Simulation summary

Crystal, Symmetry, Case, Theory, Remark, Result
Ru2YSi2, I4/mmm, -, DFT (PBEsol), -, "resistivity times mean free path, ρλ (along c) 9.321 10⁻¹⁶ Ω m²"
beryllium, P63/mmc, -1.2% [0001] uniaxial strain, r2SCAN meta-GGA, -, "resistivity times mean free path, ρλ (along c) 24.31 10⁻¹⁶ Ω m²; energy relative to the unstrained cell 1.550 meV/atom; uniaxial stress, positive in tension -4.972 GPa"
TiHfN2, P4/mmm, "SL with (m, n) = (1, 1)", DFT (PBEsol), -, "resistivity times mean free path, ρλ (along c) 6.229 10⁻¹⁶ Ω m²"
L11 CuPt, -, -, DFT (PBEsol), -, "resistivity times mean free path, ρλ (along c) 14.71 10⁻¹⁶ Ω m²"
VTaHfC2, R3m, at the lattice parameters of TiTaVC2, DFT (PBEsol), -, "resistivity times mean free path, ρλ (along c) 22.23 10⁻¹⁶ Ω m²"
RuO2, P42/mnm, "+3% biaxial strain in the (001) plane, other dimensions held", DFT (PBEsol), -, "resistivity times mean free path, ρλ (along c) 11.18 10⁻¹⁶ Ω m²; energy relative to the unstrained cell 31.32 meV/atom; mean in-plane stress, positive in tension 15.01 GPa"
NiZr2, I4/mcm, P = 3 GPa, DFT (PBEsol), -, "resistivity times mean free path, ρλ (along c) 12.58 10⁻¹⁶ Ω m²"
W3Ti2, I4/mmm, on the lattice of W3Mo2, DFT (PBEsol), -, "resistivity times mean free path, ρλ (along c) 11.57 10⁻¹⁶ Ω m²"
yttrium disilicide, R-3m, at the lattice parameters of CaSi2, DFT (PBEsol), -, "resistivity times mean free path, ρλ (along c) 26.49 10⁻¹⁶ Ω m²"
Lu, P63/mmc, -, DFT (PBEsol), -, "resistivity times mean free path, ρλ (along c) 5.854 10⁻¹⁶ Ω m²"
HfZrC2, P4/mmm, -, r2SCAN meta-GGA, -, "resistivity times mean free path, ρλ (along c) 29.41 10⁻¹⁶ Ω m²"
delta-Ni2Al3, -, P = 6 GPa, r2SCAN meta-GGA, -, "resistivity times mean free path, ρλ (along c) 20.49 10⁻¹⁶ Ω m²"
Ag2Na, Fd-3m, "(001) biaxial strain, ε = +0.5%", r2SCAN meta-GGA, -, "resistivity times mean free path, ρλ (along c) 13.61 10⁻¹⁶ Ω m²"
SnZnY, P63/mmc, -, DFT (PBEsol), -, "resistivity times mean free path, ρλ (along c) 12.73 10⁻¹⁶ Ω m²"
Al3Pt2, P-3m1, P = 20 GPa, r2SCAN meta-GGA, -, "resistivity times mean free path, ρλ (along c) 26.99 10⁻¹⁶ Ω m²"
WSiAs, P4/nmm, on the lattice of NbSiAs, DFT (PBEsol), -, "resistivity times mean free path, ρλ (along c) 12.53 10⁻¹⁶ Ω m²"
cubic Laves phase W2Hf, -, -1% [111] uniaxial strain, DFT (PBEsol), -, "resistivity times mean free path, ρλ (along c) 14.35 10⁻¹⁶ Ω m²; energy relative to the unstrained cell 1.570 meV/atom; uniaxial stress, positive in tension -2.798 GPa"
Ga3Ta, I4/mmm, "(001) biaxial strain, ε∥ = +2.4%, ε⊥ = 0", DFT (PBEsol), -, "resistivity times mean free path, ρλ (along c) 30.81 10⁻¹⁶ Ω m²; energy relative to the unstrained cell 18.83 meV/atom; mean in-plane stress, positive in tension 7.527 GPa"
Al4Ag, I4/mmm, -, r2SCAN meta-GGA, -, "resistivity times mean free path, ρλ (along c) 10.94 10⁻¹⁶ Ω m²"
TaHfC2, P4/mmm, "SL with (m, n) = (1, 1)", DFT (PBE), -, "resistivity times mean free path, ρλ (along c) 9.044 10⁻¹⁶ Ω m²"
Ru2LaGe2, I4/mmm, -, DFT (PBEsol), -, "resistivity times mean free path, ρλ (along c) 9.505 10⁻¹⁶ Ω m²"
rock-salt scandium monoarsenide, -, "(001) biaxial strain, ε = -1.2%", DFT (PBE), -, "resistivity times mean free path, ρλ (along c) 37.04 10⁻¹⁶ Ω m²"
Ru2BaP2, I4/mmm, -, r2SCAN meta-GGA, -, "resistivity times mean free path, ρλ (along c) 34.56 10⁻¹⁶ Ω m²"
TiMoCu2, P-6m2, on the lattice of TiTaCu2, r2SCAN meta-GGA, -, "resistivity times mean free path, ρλ (along c) 9.792 10⁻¹⁶ Ω m²"
Cd2LiP2, I4/mmm, at the lattice parameters of LiCu2P2, r2SCAN meta-GGA, -, "resistivity times mean free path, ρλ (along c) 7.641 10⁻¹⁶ Ω m²"
TiAl3-type Ga3Nb, -, "(001) biaxial strain, ε∥ = +1.5%, ε⊥ = 0", DFT (PBEsol), -, "resistivity times mean free path, ρλ (along c) 36.57 10⁻¹⁶ Ω m²; energy relative to the unstrained cell 7.569 meV/atom; mean in-plane stress, positive in tension 5.029 GPa"
CaCu2Si2, I4/mmm, -, DFT (PBEsol), -, "resistivity times mean free path, ρλ (along c) 9.593 10⁻¹⁶ Ω m²"
TiZrGe2, R-3m, -, DFT (PBEsol), doubtful, "resistivity times mean free path, ρλ (along c) 29.80 10⁻¹⁶ Ω m²"
B2 CoAl, Pm-3m, +2% uniaxial strain along [001], r2SCAN meta-GGA, -, "resistivity times mean free path, ρλ (along c) 15.88 10⁻¹⁶ Ω m²; energy relative to the unstrained cell 3.751 meV/atom; uniaxial stress, positive in tension 4.709 GPa"
In3Ag2, P-3m1, -, r2SCAN meta-GGA, -, "resistivity times mean free path, ρλ (along c) 10.04 10⁻¹⁶ Ω m²"
PdAu5, R32, -, r2SCAN meta-GGA, -, "resistivity times mean free path, ρλ (along c) 11.33 10⁻¹⁶ Ω m²"
CaGaN, P4/nmm, -, DFT (PBEsol), -, "resistivity times mean free path, ρλ (along c) 72.29 10⁻¹⁶ Ω m²"